tetragonal TiZr3N4H4 (space group I4mm, No. 107) / PBEsol (remark: doubtful: the cell and its end members may not have kept one structure) / alloy formation enthalpy from the P4/nmm parent compounds ZrNH and TiNH: 14.15 meV atom⁻¹